compound & space group & case & theory & volume per atom [A^3/atom] \\
\hline
orthorhombic Ni4Pd5 & Immm, no. 71 & uniaxial strain ∥ [100]: +2% & DFT (r2SCAN) & 13 \\